With optB88-vdW//rev-vdW-DF2, we obtain for NCCN(ads) → 2 CN(ads) on Ru(0001) (remark: the same calculation in rev-vdW-DF2 missed its lab check) a forward barrier Ea,fwd, referenced to the adsorbed reactant of 0.54 eV.
Calculations on Mo(CH3C(O)CHC(CH2)O)(acac)(ads) → Mo(acac)(ads) + CH3C(O)CHC(CH2)O(ads) on Mo(321) (acac: acetylacetonate) with r2SCAN+rVV10//rev-vdW-DF2 (remark: the same calculation in rev-vdW-DF2 missed its lab check; the barrier may be too low, as DFT didn't follow the whole path) yield a forward barrier Ea,fwd, referenced to the adsorbed reactant of 1.80 eV.